Crystal; Case; Functional; Remark; Result
amorphous Si3N4 surface with 4.3 NH2 nm⁻² and 4.3 NH nm⁻²; "reaction [C4H10O3Si]H* + MoO2Cl2 → [C4H10O3Si]MoO2Cl* + HCl at a full inhibitor layer of butyltrihydroxysilane (bound by Si(nBu)(OH)3 + NH2* → SiC4H11O3* + NH3; 3.4 per nm²), less one molecule per cell,, 1.16 nm² of surface per supercell"; r²SCAN+rVV10; "one patch of a glass that a learned potential made; the reference layer relaxed to a lower form; the slab has a lower form"; "Bader charge of the reacting O atom at the transition state -1.38 e; Bader charge of the reacting H atom at the transition state 0.51 e; Bader charge of the reacting Mo atom at the transition state 2.57 e; Bader charge of the reacting Cl atom at the transition state -0.55 e"
amorphous SiO2 with 4.1 OH per nm²; "reaction O-H* + RuCpEt(CO)2 → O-Ru(C5H5)(CO)2* + C2H6 (RuCpEt(CO)2 = dicarbonyl(cyclopentadienyl)(ethyl)ruthenium) at a full inhibitor layer of (dimethylamino)trimethylsilane (bound by SiMe3(NMe2) + H* → SiC3H9* + C2H7N; 2.8 per nm²), less one molecule per cell,, 1.45 nm² cell"; r²SCAN+rVV10; "a spectator ligand has slipped on or left its metal; one patch of a glass that a learned potential made; the slab has a lower form"; "Bader charge of the reacting O atom at the transition state -1.45 e; Bader charge of the reacting H atom at the transition state 0.49 e; Bader charge of the reacting Ru atom at the transition state 1.00 e; Bader charge of the reacting C atom at the transition state -0.39 e"
clean (100)-oriented TiN surface; "reaction [C4H10O3Si]H* + MoCl5 → [C4H10O3Si]MoCl4* + HCl at a full inhibitor layer of butyltrihydroxysilane (bound by Si(nBu)(OH)3 → SiC4H11O3* + ½ H2; 5.6 per nm²), less one molecule per cell,, 1.78 nm² of surface per supercell"; r²SCAN+rVV10; -; "Bader charge of the reacting O atom at the transition state -1.46 e; Bader charge of the reacting H atom at the transition state 0.55 e; Bader charge of the reacting Mo atom at the transition state 1.72 e; Bader charge of the reacting Cl atom at the transition state -0.65 e"
model native oxide of Cu: Cu2O(100), bridging OH coverage 5.6 per nm²; reaction OH* + aniline → NHPh* + H2O, 1.43 nm² of surface per supercell; r²SCAN+rVV10; -; "Bader charge of the reacting O atom at the transition state -1.24 e; Bader charge of the reacting N atom at the transition state -1.19 e; Bader charge of the reacting H atom at the transition state 0.59 e"
a-Al2O3 with an OH site density of 7.2 sites/nm²; "reaction [C2F3O2]* + Mo(CO)6 → [C2F3O2]Mo(CO)5* + CO at a full inhibitor layer of CF3COOH (bound by CF3COOH + OH* → C2O2F3* + H2O; 3.6 per nm²), 1.11 nm² of surface per supercell"; r²SCAN+rVV10; "an unconfirmed saddle; one patch of a glass that a learned potential made; the slab has a lower form"; "Bader charge of the reacting O atom at the transition state -1.23 e; Bader charge of the reacting Mo atom at the transition state 1.45 e; Bader charge of the reacting C atom at the transition state 1.16 e"
a-HfO2 with an OH site density of 6.7 sites/nm²; "reaction O-H* + HfCp(NMe2)3 → O-Hf(C5H5)(NMe2)2* + HNMe2 (HfCp(NMe2)3 = (cyclopentadienyl)tris(dimethylamido)hafnium) at a full inhibitor layer of 3-hexyne (bound by hexyne + H* → C6H11*; 2.5 per nm²), 1.19 nm² of surface per supercell"; r²SCAN+rVV10; "a surface atom is drawn up, over an unknown barrier; an unconfirmed saddle; one patch of a glass that a learned potential made"; "Bader charge of the reacting O atom at the transition state -1.29 e; Bader charge of the reacting H atom at the transition state 0.57 e; Bader charge of the reacting Hf atom at the transition state 2.40 e; Bader charge of the reacting N atom at the transition state -1.24 e"
Pt(111) whose terrace holds 8.4 O atoms per nm²; etch step *PtO + *O → PtO2(g) (the Pt is an adatom, and takes O from the terrace), periodic surface cell, 1.07 nm² in area; r²SCAN+rVV10; the saddle may be that of another motion; Bader charge of the reacting O atom at the transition state -0.69 e
Mo(110) (clean surface); "reaction MoO2(acac)2 → MoO(acac)2* + O* (MoO2(acac)2 = bis(acetylacetonato)dioxomolybdenum) at a full inhibitor layer of butanethiol (bound by BuSH → C4H9S* + ½ H2; 5.9 per nm²), less one molecule per cell,, 1.54 nm² of surface per supercell"; r²SCAN+rVV10; the inhibitors move aside, over an unknown barrier; Bader charge of the reacting O atom at the transition state -1.12 e
a-Ta2O5 with an OH site density of 4.7 sites/nm²; reaction O-H* + HfCl4 → O-HfCl3* + HCl, 1.27 nm² of surface per supercell; r²SCAN+rVV10; "one patch of a glass that a learned potential made; the slab has a lower form"; "Bader charge of the reacting O atom at the transition state -1.24 e; Bader charge of the reacting H atom at the transition state 0.48 e; Bader charge of the reacting Hf atom at the transition state 2.56 e; Bader charge of the reacting Cl atom at the transition state -0.55 e"
hydroxylated bixbyite In2O3(111) with 3.4×10¹⁴ cm⁻² bridging OH groups; reaction O-H* + MoO2Cl2 → O-MoO2Cl* + HCl (first ligand exchange), slab model with a 1.78 nm² lateral cell; r²SCAN+rVV10; -; "Bader charge of the reacting O atom at the transition state -1.08 e; Bader charge of the reacting H atom at the transition state 0.47 e; Bader charge of the reacting Mo atom at the transition state 2.57 e; Bader charge of the reacting Cl atom at the transition state -0.50 e"
amorphous Si2N2O with 1.7 NH2, 3.4 OH and 3.4 NH per nm²; "reaction O-[C3H9Si]* + HfCl4 → O-HfCl3* + [C3H9Si]Cl at a full inhibitor layer of (dimethylamino)trimethylsilane (bound by SiMe3(NMe2) + H* → SiC3H9* + C2H7N; 2.5 per nm²), 1.18 nm² cell"; r²SCAN+rVV10; "one patch of a glass that a learned potential made; the slab has a lower form"; "Bader charge of the reacting O atom at the transition state -1.54 e; Bader charge of the reacting Si atom at the transition state 2.89 e; Bader charge of the reacting Hf atom at the transition state 2.51 e; Bader charge of the reacting Cl atom at the transition state -0.70 e"
bare anatase TiO2(101); "etch step *TiCl3 + HCl(g) → *TiCl3-Cl + H (on 1 O) (HCl splitting its H-Cl bond; once the site has reacted with 3 HCl), 1.16 nm² cell"; r²SCAN+rVV10; "the saddle covers only a later part of the step; the saddle may be that of another motion"; "Bader charge of the reacting O atom at the transition state -1.17 e; Bader charge of the reacting Ti atom at the transition state 2.23 e; Bader charge of the reacting Cl atom at the transition state -0.33 e; Bader charge of the reacting H atom at the transition state 0.34 e"
amorphous WO3 with an OH density of 4.1 nm⁻², as a model of native W oxide; "reaction Hf(NMe2)4 → HfC8H24N4(H2)* (in which the surface's O-H bond parts, with what it took from the surface in brackets; Hf(NMe2)4 = tetrakis(dimethylamido)hafnium) at a full inhibitor layer of acetic acid (bound by AcOH + OH* → C2H3O2* + H2O; 3.4 per nm²), less one molecule per cell,, 1.46 nm² of surface per supercell"; r²SCAN+rVV10; one patch of a glass that a learned potential made; Bader charge of the reacting O atom at the transition state -1.14 e
amorphous InGaZnO4 surface bearing 6.9 OH groups per nm²; "reaction O-H* + O-SiHCl2* → (O)2SiHCl* + HCl (later ligand exchange; following O-H* + SiHCl3 → O-SiHCl2* + HCl; the grafted Si is bonded to one O of the surface), slab model with a 1.16 nm² lateral cell"; r²SCAN+rVV10; "one patch of a glass that a learned potential made; the saddle covers only part of the step"; "Bader charge of the reacting O atom at the transition state -1.34 e; Bader charge of the reacting H atom at the transition state 0.61 e; Bader charge of the reacting Si atom at the transition state 3.07 e; Bader charge of the reacting Cl atom at the transition state -0.78 e"
fluorinated monoclinic ZrO2(-111), with 18.0 F per nm²; etch step HBr(g) → Br (on 1 Zr) + H (on 1 O) (HBr splitting its H-Br bond, starting over Zr and O), simulation box with 1.33 nm² in-plane area; r²SCAN+rVV10; "the surface is metastable, as it has a lower form; charges from the smooth valence density"; "Bader charge of the reacting O atom at the transition state -1.34 e; Bader charge of the reacting Zr atom at the transition state 2.72 e; Bader charge of the reacting Br atom at the transition state -0.47 e; Bader charge of the reacting H atom at the transition state 0.60 e"
amorphous MoO3 with 4.1 × 10¹⁴ OH/cm² (model of Mo native oxide); "reaction MoCl5 → MoCl4* + Cl* at a full inhibitor layer of 3-hexyne (bound by hexyne + H* → C6H11*; 2.7 per nm²), 1.46 nm² of surface per supercell"; r²SCAN+rVV10; "an unconfirmed saddle; may be too low, as electrons probably enter the slab's coarsely sampled conduction band; one patch of a glass that a learned potential made"; "Bader charge of the reacting O atom at the transition state -0.91 e; Bader charge of the reacting Cl atom at the transition state -0.51 e"